[one-shot HSE06 on r2SCAN+rVV10 orbitals and geometries] substrate-free HfO2 film with a thickness of 6 cation layers, cut parallel to the (100) plane of the polar Pca21 crystal, polar axis c, 1×2 cell, bare, doped with 2 N for O and 1 O vacancy per 51 Å² cell, dopants in the outermost cation layer (remark: the same calculation in r2SCAN+rVV10 missed its lab check; the doped film is only metastable; the doped film is only metastable with the dopants in the middle): energy change on dopant segregation from the middle of the slab (negative if energetically preferred) = -0.561 eV per N
[rev-vdW-DF2] O-transfer step from adsorbed CHCCHO to the Cu(111) surface, CHCCHO* → CHCCH* + O* (remark: not checked against measurements): ΔEr (each adsorbed species calculated separately) = 0.74 eV
[DLPNO-CCSD(T)/CBS//B3LYP-D4 plus ωB97M-V/SMD solvation] Si-O bond breaking by OH⁻(aq) in SiO2 modeled as a Si(OSiH3)F2-OSiH3 cluster, 3 further explicit waters, etchant at 1 mol/L, associative path (remark: this method missed its lab check; the change with temperature is unreliable): log₁₀(k_TST/s⁻¹) per bond (80 °C, [etchant] = 1 M) = 2.9
[rev-vdW-DF2//r2SCAN+rVV10] F-covered SiO2(0001) (α-quartz, 9.7 F/nm²), etch step (*O)SiF3 + HCl(g) → *OH + SiClF3(g) (HCl breaking the last Si-O back bond; once the site has reacted with 1 HF), 1.44 nm² cell (remark: r2SCAN+rVV10 missed its lab check on barriers; a higher saddle may lie on the way): forward barrier from the adsorbed state = 1.54 eV, relative TS energy (separated reactants = 0) = 1.36 eV, transition-state energy relative to the adsorbed products = 1.42 eV, largest forward energy span between any two states of the reaction profile, including desorption = 1.54 eV
[LAK ΔSCF on r2SCAN geometries] non-crystalline In–Ga–Zn oxide with [In]:[Ga]:[Zn] = 1:3:6, In atom (with a share of the trapped electrons; neighbours O at 2.06, 2.11 and 2.41 Å; nearest metal Zn at 2.57 Å; 2.63 Å from the defect) at interstitial H (charge -1; as a hydroxyl; nearest metals Zn at 2.4 Å, Zn at 2.4 Å, In at 2.6 Å, Zn at 2.7 Å and Zn at 2.7 Å) (remark: not checked against measurements; a learned potential made the glass; metals trap two of the electrons, and in HSE06 such forms are almost never as stable as charge +1; without the cell's charged background, about 0.2 eV higher per unit of positive charge): ΔBE(In 3d) relative to the In mean in the defect-free film = -0.37 eV
[r2SCAN on HSE06 geometries] gallium nitride GaN, V_Ga–F_N complex, charge +1, spin 1, about Cs symmetry, nucleus: F with 3 Ga at 2.08 to 2.11 Å, part of the defect, 3.6 Å from the atom with the most spin (remark: the ground state is unsure): spin-up minus spin-down electron count in the atom's Voronoi cell = 0.000 electrons
[B2GP-PLYP-D3(BJ)//ωB97X-D3(BJ)] gaseous ZnHPh, name: hydrido(phenyl)zinc (remark: not checked against measurements): vertical ionization potential = 9.08 eV, AIE = 8.80 eV
[r2SCAN] alpha-Si3N4 [P31c], C on Si's site, on the 6c site with 4 N neighbours at a mean 1.74 Å: carbon Bader net charge at a total defect charge of 0 = 1.17 e, carbon Bader net charge at a total defect charge of -1 = 1.10 e, carbon Bader net charge at a total defect charge of -2 = 0.40 e
[ωB97M-V//ωB97X-D3(BJ)] gaseous SiH2(tBu), name: (tert-butyl)dihydridosilicon: Si 3p character of the orbital vacated on vertical ionization = 76 %, Si 3s character of the orbital vacated on vertical ionization = 8 %, C 2p character of the orbital vacated on vertical ionization = 6 %, H 1s character of the orbital vacated on vertical ionization = 6 %, RMS radius of the orbital vacated by vertical ionization = 1.7 Å
[HSE06-D3//r2SCAN+rVV10] F adatom on OH/H-terminated Si(100)-(2×1) (one of each per dimer, all OH on the same side of the row), coverage 0.85 per nm² (remark: not checked against measurements; a bond of the surface opens): adsorption energy, defined as E(adsorbate/surface) − E(surface) − E(free adsorbate) = -3.80 eV, Ead referenced to 0.5 F2 = -3.03 eV
[LDA] wurtzite GaN co-doped with Ca (4.17% of cation sites) and Hf (4.17% of cation sites), stress-free, one quasi-random Ga44Ca2Hf2N48 cell (remark: not checked against measurements): static dielectric constant perpendicular to c at fixed strain = 10.07, clamped static relative permittivity along the c axis = 11.43
[a collision-limit estimate on PBE0-D3(BJ)] gas-phase reaction YI2 → YI + I (remark: not checked against measurements): common logarithm of an upper bound on the high-pressure-limit rate constant in s⁻¹ at 200 °C = -24.6, common logarithm of an upper bound on the high-pressure-limit rate constant in s⁻¹ at 300 °C = -17.7, common logarithm of an upper bound on the high-pressure-limit rate constant in s⁻¹ at 400 °C = -12.9
[LAK on r2SCAN geometries] amorphous indium gallium oxide with an atomic In:Ga ratio of 2:1, O atom (bonded to 2 In and 1 Ga; 3.18 Å from the defect) at an O vacancy holding one H (charge +1; as H on metal; the missing O was bonded to 2 In and 1 Ga; nearest metals In at 2.0 Å, In at 2.1 Å, Ga at 2.8 Å, In at 3.1 Å and Ga at 3.2 Å) (remark: such values missed their lab check; a learned potential made the glass; includes a lasting rearrangement of the glass): ¹⁷O quadrupolar coupling constant C_Q = 3.39 MHz
[ωB97M-V//r2SCAN+rVV10] adsorbed AsH3 on 4H-SiC(0001):H with every surface Si site bearing one H, coverage 1.02 per nm², intact (remark: not checked against measurements): adsorption energy, defined as E(adsorbate/surface) − E(surface) − E(free adsorbate) = -0.17 eV
[ωB97M-V//ωB97X-D3(BJ)] the gas-phase dissociative electron attachment e⁻ + OsH4 → OsH3⁻ + H (remark: not checked against measurements; a ground state's spin is unsure): Eth (thermochemical, 0 K) = 1.74 eV
[LAK on r2SCAN geometries] amorphous InGaZnO4 (cooled at 270 K/ps), O atom (bonded to 3 In and 1 Zn at 1.96 to 2.37 Å), defect-free, quenched sample 6 (remark: such values missed their lab check; a learned potential made the glass): ¹⁷O quadrupolar coupling constant C_Q = 3.82 MHz